Relaxed structures from a DFT study of F in place of N at the 180° domain wall on (21-30) in wurtzite GaN

They can include metastable forms and reference structures, such as a clean host or a free molecule. Learned potentials proposed many of the starting structures, and made any amorphous part.

The defect with the wall at one place (FGa108N107, charge +2), relaxed in r2SCAN+rVV10:
216
Lattice="10.3488 0 0 0 8.4054 0 -0.0001 2.9988 28.1843" pbc="T T T"
N 2.77 0.242 0.392
N 7.944 0.243 0.393
Ga 4.745 0.26 0.415
Ga 9.918 0.259 0.416
N 0.183 2.028 0.747
N 5.356 2.03 0.745
Ga 2.159 2.009 0.76
Ga 7.331 2.01 0.76
N 2.765 5.656 1.443
N 7.939 5.657 1.443
Ga 4.744 5.662 1.466
Ga 9.917 5.662 1.467
N 0.199 7.449 1.761
Ga 2.137 7.441 1.76
Ga 7.311 7.441 1.76
N 5.373 7.45 1.761
N 2.782 2.65 2.457
Ga 4.723 2.649 2.461
N 7.957 2.65 2.458
Ga 9.897 2.648 2.462
N 0.196 4.44 2.803
Ga 2.138 4.445 2.801
N 5.37 4.44 2.804
Ga 7.312 4.445 2.802
N 2.778 8.051 3.49
Ga 4.724 8.055 3.503
N 7.952 8.051 3.49
Ga 9.898 8.055 3.504
N 0.192 1.446 3.841
Ga 2.139 1.442 3.846
N 5.366 1.447 3.841
Ga 7.313 1.442 3.846
N 2.779 5.046 4.531
Ga 4.725 5.046 4.54
N 7.953 5.046 4.532
Ga 9.899 5.046 4.54
N 0.192 6.846 4.875
Ga 2.141 6.847 4.875
N 5.366 6.846 4.875
Ga 7.315 6.847 4.875
N 2.779 2.046 5.574
Ga 4.728 2.045 5.576
N 7.954 2.046 5.574
Ga 9.903 2.045 5.576
N 0.192 3.846 5.918
Ga 2.138 3.846 5.911
N 5.366 3.846 5.918
Ga 7.312 3.846 5.911
N 2.779 7.446 6.609
Ga 4.726 7.45 6.605
N 7.953 7.446 6.609
Ga 9.901 7.45 6.605
Ga 2.137 0.837 6.947
Ga 7.311 0.838 6.947
N 0.191 0.841 6.96
N 5.365 0.841 6.96
Ga 4.725 4.447 7.649
Ga 9.899 4.447 7.649
N 2.783 4.452 7.647
N 7.958 4.452 7.646
N 0.195 6.242 7.992
Ga 2.136 6.243 7.99
N 5.369 6.242 7.993
Ga 7.31 6.243 7.99
N 2.786 1.442 8.689
N 7.96 1.443 8.688
Ga 4.724 1.451 8.69
Ga 9.898 1.451 8.689
N 0.178 3.235 9.006
Ga 2.158 3.231 8.985
N 5.352 3.236 9.007
Ga 7.331 3.231 8.985
N 2.77 6.862 9.705
Ga 4.745 6.882 9.692
N 7.944 6.863 9.705
Ga 9.919 6.881 9.691
Ga 2.159 8.632 10.035
Ga 7.331 8.633 10.035
N 0.183 8.649 10.055
N 5.357 8.65 10.057
N 2.221 3.844 10.842
N 7.396 3.844 10.841
Ga 0.247 3.861 10.83
Ga 5.421 3.861 10.832
Ga 2.836 5.612 11.175
N 4.811 5.631 11.191
Ga 8.008 5.612 11.175
N 9.984 5.629 11.19
Ga 0.249 9.265 11.877
N 2.227 9.258 11.891
Ga 5.424 9.264 11.883
N 7.403 9.258 11.89
Ga 2.862 2.636 12.177
N 4.799 2.647 12.211
Ga 8.034 2.637 12.177
N 9.972 2.647 12.21
Ga 0.28 6.248 12.873
N 2.219 6.252 12.905
Ga 5.452 6.251 12.877
N 7.393 6.251 12.905
Ga 2.866 8.047 13.218
Ga 8.033 8.046 13.218
N 9.977 8.039 13.245
N 4.807 8.043 13.252
N 2.227 3.247 13.941
N 7.402 3.248 13.94
Ga 0.284 3.255 13.915
Ga 5.455 3.252 13.922
Ga 2.873 5.042 14.26
N 4.817 5.05 14.289
Ga 8.041 5.044 14.263
N 9.99 5.05 14.291
Ga 0.287 8.657 14.928
N 2.229 8.648 14.986
N 7.407 8.649 14.982
Ga 5.46 8.654 14.958
Ga 2.874 2.046 15.301
N 4.821 2.046 15.327
Ga 8.038 2.046 15.3
N 9.991 2.043 15.321
Ga 0.302 5.649 15.986
N 2.24 5.649 16.021
Ga 5.463 5.646 15.997
N 7.413 5.649 16.021
Ga 2.892 7.442 16.331
Ga 8.035 7.446 16.338
N 4.829 7.449 16.365
N 9.991 7.442 16.366
Ga 5.467 2.644 17.039
Ga 0.292 2.655 17.012
N 2.235 2.648 17.064
N 7.419 2.645 17.061
Ga 2.896 4.447 17.375
N 4.833 4.446 17.405
Ga 8.036 4.447 17.383
N 9.993 4.462 17.404
Ga 0.375 8.204 17.911
N 2.25 8.051 18.105
Ga 5.436 8.063 18.078
N 7.42 8.057 18.094
Ga 2.897 9.876 18.45
Ga 8.042 9.866 18.446
N 4.835 9.859 18.451
N 10.001 9.86 18.458
Ga 0.374 4.823 19.099
N 2.251 5.05 19.143
Ga 5.437 5.024 19.136
N 7.422 5.035 19.141
F 10.013 6.839 19.483
Ga 2.883 6.853 19.492
N 4.839 6.85 19.492
Ga 7.768 6.851 19.492
Ga 0.309 10.431 20.2
Ga 5.471 10.447 20.189
N 7.424 10.45 20.183
N 2.246 10.454 20.185
N 4.836 3.843 20.534
Ga 8.043 3.843 20.549
N 10.001 3.846 20.538
Ga 2.899 3.843 20.557
N 2.25 7.449 21.225
N 7.42 7.451 21.236
Ga 5.435 7.454 21.258
Ga 0.378 7.525 21.475
Ga 2.897 9.273 21.591
N 4.834 9.256 21.576
Ga 8.036 9.263 21.591
N 9.993 9.254 21.573
Ga 0.305 4.438 22.29
N 2.244 4.445 22.265
Ga 5.466 4.44 22.285
N 7.416 4.445 22.263
Ga 2.894 6.23 22.648
N 4.83 6.243 22.618
Ga 8.036 6.237 22.642
N 9.991 6.235 22.613
N 2.232 9.848 23.305
N 7.411 9.849 23.308
Ga 5.461 9.852 23.337
Ga 0.288 9.873 23.361
Ga 2.88 3.243 23.675
N 4.823 3.247 23.652
Ga 8.043 3.246 23.673
N 9.992 3.256 23.651
N 2.227 6.843 24.343
N 7.407 6.844 24.346
Ga 0.285 6.845 24.404
Ga 5.458 6.85 24.375
Ga 2.873 8.642 24.712
N 4.817 8.646 24.694
Ga 8.042 8.643 24.712
N 9.991 8.645 24.692
Ga 0.28 3.846 25.42
N 2.22 3.849 25.38
Ga 5.452 3.846 25.414
N 7.394 3.85 25.381
N 4.808 5.641 25.73
N 9.977 5.636 25.737
Ga 2.869 5.639 25.761
Ga 8.035 5.64 25.761
N 2.213 9.245 26.422
N 7.387 9.245 26.423
Ga 0.276 9.256 26.464
Ga 5.449 9.256 26.458
N 4.818 11.04 26.744
N 9.99 11.039 26.743
Ga 2.84 11.034 26.751
Ga 8.01 11.034 26.751
N 2.223 6.261 27.443
N 7.398 6.261 27.445
Ga 0.248 6.279 27.468
Ga 5.422 6.28 27.461
Ga 2.836 8.03 27.802
N 4.809 8.048 27.793
Ga 8.007 8.031 27.803
N 9.982 8.047 27.793

The defect with the wall at one place (FGa108N107, charge +2), relaxed in r2SCAN+rVV10:
216
Lattice="10.3488 0 0 0 8.4054 0 -0.0001 2.9988 28.1843" pbc="T T T"
N 2.793 0.243 0.39
N 7.967 0.243 0.391
Ga 4.767 0.26 0.382
Ga 9.942 0.26 0.38
N 0.204 2.028 0.74
Ga 2.18 2.011 0.725
N 5.378 2.03 0.74
Ga 7.352 2.011 0.725
N 2.786 5.657 1.439
Ga 4.765 5.663 1.432
N 7.961 5.657 1.441
Ga 9.94 5.663 1.426
Ga 2.155 7.441 1.727
Ga 7.327 7.44 1.727
N 0.216 7.451 1.759
N 5.39 7.451 1.76
Ga 4.737 2.65 2.427
Ga 9.91 2.647 2.422
N 2.796 2.65 2.454
N 7.97 2.651 2.455
N 0.212 4.438 2.794
Ga 2.156 4.445 2.767
N 5.383 4.442 2.802
Ga 7.323 4.445 2.767
N 2.788 8.052 3.489
Ga 4.734 8.056 3.472
N 7.962 8.05 3.491
Ga 9.906 8.059 3.465
N 0.199 1.449 3.841
Ga 2.149 1.442 3.812
N 5.373 1.448 3.838
Ga 7.317 1.441 3.809
N 2.783 5.047 4.532
N 7.962 5.046 4.535
Ga 4.73 5.052 4.507
Ga 9.903 5.056 4.479
Ga 2.152 6.85 4.849
N 0.199 6.848 4.871
N 5.369 6.849 4.876
Ga 7.316 6.849 4.851
Ga 4.727 2.045 5.546
Ga 9.889 2.048 5.536
N 2.778 2.047 5.57
N 7.951 2.047 5.571
N 0.2 3.841 5.917
Ga 2.155 3.845 5.887
N 5.362 3.848 5.914
Ga 7.298 3.84 5.88
N 2.772 7.449 6.611
Ga 4.724 7.447 6.589
N 7.957 7.452 6.614
Ga 9.899 7.459 6.563
Ga 2.155 0.846 6.933
Ga 7.295 0.845 6.924
N 5.358 0.844 6.954
N 0.198 0.861 6.955
Ga 9.815 4.602 7.462
N 2.771 4.455 7.644
Ga 4.756 4.461 7.627
N 7.941 4.449 7.655
N 0.191 6.258 8.007
Ga 2.15 6.264 7.996
N 5.356 6.257 8
Ga 7.294 6.274 8
Ga 9.816 1.222 8.649
N 2.77 1.433 8.691
Ga 4.755 1.422 8.686
N 7.939 1.448 8.693
F 0.172 3.239 9.039
Ga 2.428 3.249 9.042
N 5.352 3.248 9.042
Ga 7.309 3.252 9.043
N 2.767 6.847 9.733
Ga 4.72 6.845 9.738
Ga 9.883 6.828 9.749
N 7.945 6.852 9.735
N 0.191 8.649 10.088
Ga 2.149 8.646 10.099
N 5.355 8.646 10.084
Ga 7.292 8.646 10.108
N 2.773 3.849 10.787
N 7.941 3.848 10.775
Ga 4.757 3.852 10.808
Ga 9.814 3.922 11.021
N 0.198 5.652 11.123
Ga 2.155 5.661 11.142
N 5.357 5.654 11.126
Ga 7.294 5.672 11.141
N 2.775 9.248 11.813
Ga 4.725 9.243 11.835
N 7.948 9.248 11.815
Ga 9.886 9.242 11.84
N 0.2 2.633 12.163
Ga 2.155 2.636 12.191
N 5.361 2.641 12.169
Ga 7.297 2.629 12.198
N 2.78 6.247 12.859
Ga 4.73 6.25 12.887
N 7.959 6.247 12.856
Ga 9.903 6.271 12.91
Ga 2.148 8.049 13.223
Ga 7.311 8.047 13.226
N 0.199 8.059 13.201
N 5.368 8.05 13.202
N 2.784 3.243 13.896
Ga 4.732 3.248 13.925
N 7.963 3.241 13.894
Ga 9.906 3.243 13.954
N 0.199 5.043 14.243
N 5.374 5.044 14.245
Ga 2.148 5.041 14.263
Ga 7.317 5.04 14.262
N 2.796 8.653 14.932
N 7.97 8.653 14.931
Ga 4.738 8.649 14.964
Ga 9.91 8.65 14.97
N 0.212 2.035 15.287
Ga 2.155 2.038 15.311
N 5.382 2.04 15.281
Ga 7.321 2.038 15.311
N 2.802 5.644 15.974
N 7.977 5.643 15.972
Ga 4.741 5.655 16.009
Ga 9.913 5.655 16.014
N 0.199 7.437 16.293
Ga 2.179 7.433 16.302
N 5.372 7.439 16.294
Ga 7.35 7.432 16.302
N 2.791 2.66 16.995
Ga 4.767 2.678 17.012
N 7.966 2.66 16.994
Ga 9.941 2.678 17.018
N 0.206 4.446 17.344
N 5.38 4.447 17.344
Ga 2.182 4.43 17.354
Ga 7.353 4.429 17.353
N 2.244 8.046 18.127
N 7.419 8.045 18.127
Ga 0.271 8.062 18.151
Ga 5.444 8.062 18.15
Ga 2.857 9.813 18.495
N 4.832 9.832 18.48
Ga 8.03 9.812 18.494
N 10.006 9.831 18.481
Ga 0.271 5.059 19.202
N 2.249 5.054 19.178
Ga 5.444 5.059 19.201
N 7.424 5.054 19.177
Ga 2.878 6.839 19.495
N 4.815 6.847 19.496
Ga 8.052 6.838 19.495
N 9.99 6.847 19.496
Ga 0.291 10.451 20.197
N 2.232 10.453 20.192
Ga 5.465 10.452 20.196
N 7.406 10.453 20.192
Ga 2.876 3.843 20.536
N 4.818 3.838 20.538
Ga 8.05 3.843 20.536
N 9.992 3.837 20.538
N 2.236 7.449 21.224
N 7.41 7.449 21.224
Ga 0.29 7.452 21.238
Ga 5.464 7.452 21.238
Ga 2.875 9.245 21.581
N 4.822 9.249 21.575
Ga 8.049 9.245 21.58
N 9.996 9.249 21.575
Ga 0.288 4.444 22.274
N 2.235 4.444 22.266
Ga 5.463 4.444 22.274
N 7.409 4.444 22.266
Ga 2.872 6.244 22.61
N 4.822 6.244 22.61
Ga 8.047 6.244 22.61
N 9.996 6.243 22.61
Ga 0.285 9.848 23.31
N 2.234 9.849 23.309
Ga 5.459 9.848 23.31
N 7.409 9.849 23.309
Ga 2.876 3.244 23.645
Ga 8.05 3.244 23.645
N 4.822 3.244 23.653
N 9.996 3.244 23.652
Ga 0.287 6.847 24.339
N 2.235 6.843 24.343
Ga 5.462 6.847 24.34
N 7.409 6.843 24.343
Ga 2.877 8.64 24.681
N 4.823 8.644 24.694
Ga 8.051 8.64 24.682
N 9.997 8.643 24.694
Ga 0.289 3.844 25.383
N 2.23 3.85 25.381
Ga 5.463 3.845 25.384
N 7.405 3.85 25.381
Ga 2.878 5.641 25.724
N 4.818 5.64 25.727
Ga 8.052 5.641 25.725
N 9.993 5.639 25.726
N 2.227 9.246 26.422
N 7.402 9.245 26.423
Ga 0.29 9.254 26.423
Ga 5.464 9.254 26.424
Ga 2.857 11.034 26.719
N 4.836 11.039 26.741
Ga 8.03 11.034 26.719
N 10.009 11.038 26.74
Ga 0.27 6.279 27.424
N 2.244 6.261 27.439
Ga 5.443 6.279 27.426
N 7.418 6.26 27.439
Ga 2.857 8.031 27.769
N 4.831 8.047 27.79
Ga 8.03 8.03 27.769
N 10.005 8.047 27.788

The defect with the wall at one place (FGa108N107, charge +2), relaxed in r2SCAN+rVV10:
216
Lattice="10.3488 0 0 0 8.4054 0 -0.0001 2.9988 28.1843" pbc="T T T"
N 2.778 0.243 0.391
N 7.953 0.243 0.391
Ga 4.753 0.259 0.397
Ga 9.927 0.258 0.397
N 0.191 2.028 0.742
Ga 2.166 2.011 0.742
N 5.365 2.028 0.742
Ga 7.34 2.011 0.742
N 2.774 5.656 1.44
Ga 4.753 5.66 1.447
N 7.949 5.656 1.44
Ga 9.928 5.66 1.448
Ga 2.145 7.441 1.742
Ga 7.319 7.441 1.742
N 0.207 7.449 1.758
N 5.381 7.449 1.758
Ga 4.731 2.648 2.442
Ga 9.905 2.648 2.442
N 2.79 2.649 2.455
N 7.964 2.65 2.454
N 0.203 4.439 2.801
Ga 2.145 4.445 2.783
N 5.378 4.44 2.8
Ga 7.319 4.445 2.783
N 2.785 8.051 3.488
Ga 4.731 8.054 3.484
N 7.96 8.051 3.487
Ga 9.906 8.054 3.483
N 0.199 1.445 3.838
Ga 2.146 1.442 3.827
N 5.373 1.446 3.838
Ga 7.32 1.442 3.827
N 2.786 5.046 4.529
Ga 4.732 5.046 4.521
N 7.96 5.045 4.529
Ga 9.906 5.045 4.521
N 0.199 6.845 4.871
Ga 2.148 6.846 4.857
N 5.373 6.846 4.872
Ga 7.321 6.846 4.856
N 2.785 2.046 5.572
Ga 4.734 2.045 5.558
N 7.96 2.045 5.571
Ga 9.908 2.044 5.557
N 0.197 3.845 5.916
Ga 2.144 3.845 5.893
N 5.371 3.846 5.916
Ga 7.317 3.845 5.892
N 2.783 7.445 6.608
N 7.958 7.445 6.607
Ga 4.73 7.451 6.586
Ga 9.905 7.45 6.582
Ga 2.142 0.836 6.93
Ga 7.314 0.837 6.929
N 0.196 0.84 6.959
N 5.369 0.841 6.958
Ga 4.729 4.447 7.633
Ga 9.902 4.444 7.631
N 2.787 4.453 7.644
N 7.962 4.452 7.643
N 0.2 6.24 7.987
Ga 2.142 6.244 7.976
N 5.371 6.243 7.988
Ga 7.309 6.241 7.969
N 2.79 1.441 8.688
N 7.965 1.442 8.685
Ga 4.729 1.452 8.677
Ga 9.9 1.453 8.671
N 0.181 3.237 9.009
Ga 2.163 3.229 8.967
N 5.356 3.238 9.005
Ga 7.333 3.229 8.967
N 2.773 6.861 9.707
Ga 4.752 6.888 9.674
N 7.94 6.861 9.702
Ga 9.901 6.89 9.651
Ga 2.167 8.633 10.026
Ga 7.332 8.637 10.024
N 0.183 8.646 10.055
N 5.361 8.653 10.057
N 2.229 3.844 10.84
N 7.407 3.843 10.836
Ga 0.265 3.863 10.817
Ga 5.431 3.858 10.822
Ga 2.868 5.602 11.158
N 4.83 5.633 11.184
Ga 7.994 5.613 11.162
N 9.976 5.623 11.19
Ga 0.248 9.276 11.858
N 2.223 9.26 11.895
Ga 5.435 9.261 11.881
N 7.419 9.256 11.888
Ga 2.882 2.635 12.164
N 4.811 2.647 12.207
Ga 8.024 2.639 12.174
N 9.971 2.667 12.213
Ga 0.373 6.417 12.688
N 2.237 6.255 12.904
Ga 5.427 6.265 12.875
N 7.403 6.26 12.897
Ga 2.886 8.076 13.246
Ga 8.03 8.063 13.244
N 4.818 8.053 13.256
N 9.984 8.053 13.264
Ga 0.366 3.036 13.907
Ga 5.428 3.229 13.94
N 7.411 3.235 13.939
N 2.242 3.252 13.943
Ga 7.761 5.048 14.292
F 10.001 5.031 14.293
Ga 2.874 5.051 14.294
N 4.829 5.053 14.293
Ga 0.303 8.631 15.004
Ga 5.465 8.647 14.994
N 7.416 8.647 14.985
N 2.239 8.652 14.986
N 4.828 2.043 15.334
Ga 8.034 2.042 15.348
N 9.993 2.045 15.338
Ga 2.889 2.043 15.355
N 2.244 5.649 16.025
N 7.414 5.651 16.036
Ga 5.43 5.653 16.057
Ga 0.371 5.723 16.272
Ga 2.891 7.473 16.391
N 4.828 7.455 16.377
Ga 8.03 7.462 16.392
N 9.987 7.453 16.374
Ga 0.301 2.637 17.092
N 2.239 2.644 17.066
Ga 5.462 2.64 17.086
N 7.412 2.643 17.065
Ga 2.89 4.43 17.448
N 4.826 4.443 17.419
Ga 8.032 4.436 17.442
N 9.987 4.434 17.414
N 2.23 8.047 18.105
N 7.409 8.048 18.108
Ga 5.46 8.051 18.135
Ga 0.287 8.072 18.158
Ga 2.876 9.848 18.48
Ga 8.038 9.85 18.478
N 4.821 9.85 18.454
N 9.989 9.859 18.453
N 2.227 5.045 19.144
N 7.407 5.046 19.147
Ga 0.284 5.043 19.205
Ga 5.458 5.048 19.176
Ga 2.871 6.847 19.517
N 4.817 6.847 19.493
Ga 8.04 6.847 19.517
N 9.991 6.845 19.491
Ga 0.281 10.449 20.216
N 2.227 10.449 20.187
Ga 5.453 10.449 20.211
N 7.401 10.449 20.188
N 4.814 3.844 20.533
N 9.984 3.839 20.539
Ga 2.869 3.842 20.556
Ga 8.034 3.842 20.557
N 2.225 7.447 21.226
Ga 5.451 7.448 21.249
N 7.4 7.447 21.227
Ga 0.278 7.448 21.254
Ga 2.865 9.246 21.593
N 4.812 9.247 21.574
Ga 8.037 9.246 21.593
N 9.985 9.246 21.573
Ga 0.276 4.444 22.293
N 2.223 4.445 22.265
Ga 5.449 4.445 22.286
N 7.397 4.445 22.267
Ga 2.863 6.245 22.629
N 4.81 6.244 22.612
Ga 8.036 6.244 22.63
N 9.984 6.243 22.613
Ga 0.273 9.847 23.326
N 2.222 9.848 23.308
Ga 5.447 9.848 23.325
N 7.396 9.848 23.309
Ga 2.864 3.242 23.662
N 4.809 3.244 23.652
Ga 8.036 3.242 23.662
N 9.983 3.242 23.653
N 2.221 6.843 24.345
N 7.396 6.843 24.346
Ga 0.274 6.847 24.358
Ga 5.448 6.848 24.357
Ga 2.864 8.641 24.699
N 4.809 8.644 24.694
Ga 8.037 8.641 24.699
N 9.983 8.643 24.694
Ga 0.274 3.844 25.4
N 2.216 3.849 25.38
Ga 5.448 3.844 25.399
N 7.391 3.849 25.381
Ga 2.864 5.641 25.742
N 4.804 5.639 25.728
Ga 8.038 5.641 25.742
N 9.979 5.639 25.728
N 2.213 9.245 26.423
N 7.387 9.245 26.424
Ga 0.275 9.254 26.441
Ga 5.449 9.254 26.441
Ga 2.841 11.034 26.736
N 4.819 11.038 26.741
Ga 8.015 11.034 26.736
N 9.994 11.038 26.741
Ga 0.253 6.278 27.443
N 2.228 6.261 27.441
Ga 5.428 6.278 27.442
N 7.403 6.261 27.441
Ga 2.841 8.03 27.786
N 4.815 8.046 27.791
Ga 8.015 8.03 27.786
N 9.989 8.046 27.791

The defect with the wall at one place (FGa108N107, charge +2), relaxed in r2SCAN+rVV10:
216
Lattice="10.3488 0 0 0 8.4054 0 -0.0001 2.9988 28.1843" pbc="T T T"
N 2.78 0.243 0.391
N 7.954 0.243 0.391
Ga 4.755 0.259 0.397
Ga 9.929 0.259 0.398
N 0.192 2.028 0.74
Ga 2.168 2.011 0.741
N 5.366 2.029 0.74
Ga 7.342 2.011 0.741
N 2.776 5.656 1.441
Ga 4.755 5.66 1.448
N 7.95 5.656 1.441
Ga 9.929 5.66 1.448
Ga 2.146 7.44 1.742
Ga 7.32 7.441 1.742
N 0.208 7.449 1.758
N 5.383 7.449 1.758
Ga 4.732 2.649 2.441
Ga 9.906 2.648 2.441
N 2.791 2.65 2.453
N 7.966 2.65 2.453
N 0.205 4.439 2.801
Ga 2.147 4.445 2.785
N 5.38 4.44 2.801
Ga 7.322 4.445 2.785
N 2.787 8.05 3.488
Ga 4.733 8.054 3.485
N 7.961 8.051 3.487
Ga 9.907 8.053 3.484
N 0.2 1.445 3.835
Ga 2.148 1.442 3.826
N 5.375 1.446 3.835
Ga 7.322 1.442 3.825
N 2.787 5.045 4.531
Ga 4.734 5.046 4.522
N 7.962 5.046 4.53
Ga 9.908 5.046 4.521
N 0.201 6.846 4.872
Ga 2.15 6.846 4.857
N 5.375 6.846 4.873
Ga 7.324 6.846 4.857
N 2.788 2.045 5.568
Ga 4.736 2.044 5.554
N 7.962 2.046 5.568
Ga 9.909 2.044 5.552
N 0.201 3.842 5.915
Ga 2.149 3.844 5.898
N 5.374 3.843 5.915
Ga 7.322 3.844 5.897
N 2.787 7.447 6.609
Ga 4.736 7.448 6.592
N 7.961 7.448 6.608
Ga 9.91 7.449 6.588
Ga 2.146 0.841 6.93
Ga 7.318 0.842 6.928
N 0.199 0.843 6.954
N 5.373 0.843 6.954
N 2.785 4.442 7.65
Ga 4.732 4.447 7.627
N 7.961 4.444 7.648
Ga 9.906 4.446 7.623
N 0.199 6.243 7.991
Ga 2.146 6.24 7.964
N 5.37 6.244 7.995
Ga 7.314 6.24 7.962
N 2.789 1.446 8.684
Ga 4.732 1.443 8.67
N 7.964 1.449 8.682
Ga 9.903 1.446 8.664
N 0.202 3.24 9.034
Ga 2.144 3.236 9.011
N 5.377 3.238 9.029
Ga 7.315 3.238 9.008
N 2.792 6.845 9.728
N 7.963 6.846 9.723
Ga 4.733 6.858 9.709
Ga 9.893 6.861 9.688
N 0.18 8.638 10.043
Ga 2.166 8.634 10.014
N 5.357 8.64 10.045
Ga 7.334 8.636 10.01
N 2.781 3.848 10.742
Ga 4.76 3.873 10.718
N 7.947 3.86 10.741
Ga 9.911 3.881 10.708
N 0.193 5.645 11.078
Ga 2.191 5.613 11.051
N 5.36 5.648 11.093
Ga 7.329 5.63 11.051
Ga 0.242 9.276 11.843
N 2.212 9.248 11.888
N 7.407 9.247 11.878
Ga 5.429 9.258 11.865
Ga 2.86 2.605 12.206
N 4.825 2.626 12.229
Ga 7.989 2.617 12.208
N 9.975 2.646 12.233
Ga 0.313 6.415 12.779
N 2.222 6.254 12.934
Ga 5.401 6.267 12.908
N 7.432 6.259 12.913
Ga 2.875 8.06 13.24
Ga 8.019 8.059 13.239
N 4.808 8.053 13.251
N 9.966 8.074 13.272
Ga 0.362 3.027 13.902
Ga 5.425 3.226 13.936
N 7.4 3.239 13.946
N 2.233 3.254 13.948
N 4.817 5.045 14.294
F 9.995 5.041 14.27
Ga 2.867 5.054 14.288
Ga 7.765 5.051 14.288
Ga 0.298 8.641 15.01
Ga 5.459 8.65 14.991
N 2.233 8.654 14.984
N 7.408 8.651 14.983
N 4.824 2.044 15.337
N 9.988 2.052 15.345
Ga 2.888 2.04 15.361
Ga 8.029 2.041 15.352
N 2.244 5.648 16.029
N 7.41 5.649 16.036
Ga 5.429 5.652 16.058
Ga 0.377 5.731 16.291
Ga 2.889 7.474 16.389
N 4.826 7.454 16.374
Ga 8.025 7.462 16.387
N 9.984 7.455 16.374
Ga 0.299 2.641 17.095
N 2.237 2.645 17.069
Ga 5.46 2.64 17.086
N 7.41 2.646 17.066
Ga 2.89 4.43 17.45
N 4.826 4.443 17.419
Ga 8.029 4.439 17.441
N 9.985 4.437 17.417
N 2.228 8.048 18.104
N 7.408 8.048 18.107
Ga 5.458 8.052 18.133
Ga 0.285 8.076 18.16
Ga 2.875 9.848 18.481
N 4.819 9.85 18.454
Ga 8.037 9.851 18.478
N 9.988 9.861 18.455
N 2.226 5.046 19.146
N 7.406 5.048 19.148
Ga 0.283 5.044 19.209
Ga 5.458 5.049 19.176
Ga 2.871 6.848 19.516
N 4.816 6.847 19.492
Ga 8.039 6.849 19.516
N 9.99 6.847 19.492
N 2.227 10.45 20.188
Ga 5.453 10.45 20.21
N 7.401 10.45 20.188
Ga 0.281 10.451 20.218
N 4.814 3.845 20.533
N 9.983 3.84 20.541
Ga 2.869 3.843 20.557
Ga 8.034 3.843 20.557
N 2.225 7.448 21.225
Ga 5.452 7.449 21.247
N 7.4 7.448 21.226
Ga 0.279 7.449 21.254
Ga 2.865 9.247 21.593
N 4.812 9.248 21.574
Ga 8.037 9.247 21.593
N 9.986 9.247 21.574
Ga 0.277 4.445 22.294
N 2.223 4.446 22.265
Ga 5.45 4.446 22.286
N 7.397 4.446 22.267
Ga 2.864 6.245 22.628
N 4.811 6.245 22.611
Ga 8.036 6.245 22.628
N 9.985 6.244 22.612
Ga 0.274 9.848 23.327
N 2.223 9.848 23.308
Ga 5.448 9.848 23.325
N 7.397 9.849 23.308
Ga 2.865 3.243 23.662
N 4.81 3.244 23.651
Ga 8.038 3.243 23.662
N 9.984 3.243 23.653
N 2.223 6.844 24.345
N 7.397 6.844 24.345
Ga 0.276 6.848 24.358
Ga 5.45 6.848 24.356
Ga 2.865 8.641 24.699
N 4.811 8.644 24.694
Ga 8.039 8.641 24.699
N 9.985 8.644 24.694
Ga 0.276 3.844 25.401
N 2.218 3.85 25.38
Ga 5.45 3.845 25.399
N 7.392 3.85 25.381
Ga 2.865 5.641 25.741
N 4.806 5.64 25.727
Ga 8.039 5.641 25.742
N 9.98 5.639 25.728
N 2.214 9.245 26.423
N 7.389 9.245 26.423
Ga 0.277 9.254 26.441
Ga 5.451 9.254 26.441
Ga 2.842 11.034 26.735
N 4.821 11.039 26.741
Ga 8.016 11.034 26.736
N 9.995 11.038 26.741
Ga 0.255 6.278 27.442
N 2.23 6.261 27.44
Ga 5.429 6.278 27.442
N 7.405 6.261 27.44
Ga 2.842 8.031 27.786
N 4.817 8.047 27.791
Ga 8.016 8.031 27.786
N 9.991 8.046 27.791
